Calculated properties

| Crystal | Case | Method | Remark | Bader charge of Pd (ground state) [e] | Bader charge of Pd (with the core hole, counting its charge) [e] | Range of the initial-state Pd 3d5/2 shifts over the like atoms (highest less lowest) [eV] |
|---|---|---|---|---|---|---|
| Pd(111) (clean surface) | surface Pd atom (bonded to H and 9 Pd, and to Si of the adsorbate; 0.1 Å above the adsorbate-free surface's top heavy atom; one of 4 alike) beside reacted Si2H6 (split into 2 × SiH (on Pd) and 4 × H (on Pd)), surface coverage 0.95 nm⁻² | r²SCAN on r²SCAN+rVV10 geometries | other products may be lower | -0.31 | -0.03 | 0.10 |